We ran r2SCAN on a Sb-for-Al substitution in corundum (Al2O3) (spin-polarized, total moment 1 μB at charge state -3 and 0 μB at charge state -4, not the lowest-energy structure but a metastable one at charge state -3) (remark: one charge is never the lowest (negative U); an unsure charge correction; such values missed their lab check) and found that its relaxation energy (charge -3, from the geometry of charge -4) is 1.45 eV, its Huang Rhys factor (charge -3, from the geometry of charge -4) is 44, its effective phonon energy (charge -3, along the -3/-4 configuration coordinate) is 26 meV, its relaxation energy (charge -4, from the geometry of charge -3) is 1.45 eV, its Huang Rhys factor (charge -4, from the geometry of charge -3) is 44 and its effective phonon energy (charge -4, along the -3/-4 configuration coordinate) is 26 meV.

When Ti in an interstitial position in monoclinic HfO2 [P2_1/c] (total spin moment of 1 μB in the +1 charge state and 0 μB in the 0 charge state) is calculated with r2SCAN (remark: the spin is unsure; such values missed their lab check), the relaxation energy (charge +1, from the geometry of charge 0) is 0.71 eV, the Huang Rhys factor (charge +1, from the geometry of charge 0) is 19, the effective phonon energy (charge +1, along the +1/0 configuration coordinate) is 28 meV, the relaxation energy (charge 0, from the geometry of charge +1) is 0.64 eV, the Huang Rhys factor (charge 0, from the geometry of charge +1) is 17 and the effective phonon energy (charge 0, along the +1/0 configuration coordinate) is 27 meV.

When Ca on Ga's site next to a vacancy of N in wurtzite GaN [P63mc] (net spin 0 μB at charge +2 and 1 μB at charge +1) is calculated with DD-r²SCAN (remark: such values missed their lab check), the relaxation energy (charge +2, from the geometry of charge +1) is 0.84 eV, the Huang Rhys factor (charge +2, from the geometry of charge +1) is 37, the effective phonon energy (charge +2, along the +2/+1 configuration coordinate) is 20 meV, the relaxation energy (charge +1, from the geometry of charge +2) is 0.93 eV, the Huang Rhys factor (charge +1, from the geometry of charge +2) is 38 and the effective phonon energy (charge +1, along the +2/+1 configuration coordinate) is 22 meV.

We ran HISS on Si on Al's site in wurtzite AlN [P63mc] (net spin 1 μB at charge 0 and 0 μB at charge -1) (remark: one charge is never the lowest (negative U); such values missed their lab check) and found that its relaxation energy (charge 0, from the geometry of charge -1) is 2.06 eV, its Huang Rhys factor (charge 0, from the geometry of charge -1) is 35, its effective phonon energy (charge 0, along the 0/-1 configuration coordinate) is 55 meV, its relaxation energy (charge -1, from the geometry of charge 0) is 1.55 eV, its Huang Rhys factor (charge -1, from the geometry of charge 0) is 30 and its effective phonon energy (charge -1, along the 0/-1 configuration coordinate) is 47 meV.

We ran r2SCAN on Ti in an interstitial position in beta-Si3N4 (total spin moment of 3 μB in the +1 charge state and 2 μB in the 0 charge state) (remark: one charge is never the lowest (negative U); such values missed their lab check) and found that its relaxation energy (charge +1, from the geometry of charge 0) is 0.63 eV, its Huang Rhys factor (charge +1, from the geometry of charge 0) is 9.4, its effective phonon energy (charge +1, along the +1/0 configuration coordinate) is 55 meV, its relaxation energy (charge 0, from the geometry of charge +1) is 0.49 eV, its Huang Rhys factor (charge 0, from the geometry of charge +1) is 7.6 and its effective phonon energy (charge 0, along the +1/0 configuration coordinate) is 48 meV.

When an As-for-O substitution in monoclinic Ga2O3 (oxygen site having 4 gallium neighbours, mean distance 2.01 Å, excess of spin-up over spin-down worth 0 μB at charge +5 and 1 μB at charge +4) is calculated with HISS (remark: it has rearranged away from the named sites; the same atoms are lower as another defect; one charge is never the lowest (negative U); an unsure charge correction; from an extrapolated curve; such values missed their lab check), the relaxation energy (charge +4, from the geometry of charge +5) is 1.97 eV and the Huang Rhys factor (charge +4, from the geometry of charge +5) is 57.

When Rh in an interstitial position in 4H-SiC [P6_3mc] (total spin moment of 0 μB in the +3 charge state and 1 μB in the +2 charge state) is calculated with DD-r²SCAN (remark: such values missed their lab check), the relaxation energy (charge +3, from the geometry of charge +2) is 0.44 eV, the Huang Rhys factor (charge +3, from the geometry of charge +2) is 6.8, the effective phonon energy (charge +3, along the +3/+2 configuration coordinate) is 59 meV, the relaxation energy (charge +2, from the geometry of charge +3) is 0.41 eV, the Huang Rhys factor (charge +2, from the geometry of charge +3) is 6.5 and the effective phonon energy (charge +2, along the +3/+2 configuration coordinate) is 55 meV.

We ran DD-r²SCAN on a Si-for-Zr substitution in baddeleyite (ZrO2) (spin-polarized, total moment 0 μB at charge state 0 and 1 μB at charge state -1, not the lowest-energy structure but a metastable one at charge state 0) (remark: such values missed their lab check) and found that its relaxation energy (charge 0, from the geometry of charge -1) is 2.02 eV, its Huang Rhys factor (charge 0, from the geometry of charge -1) is 42, its effective phonon energy (charge 0, along the 0/-1 configuration coordinate) is 45 meV and its effective phonon energy (charge -1, along the 0/-1 configuration coordinate) is 26 meV.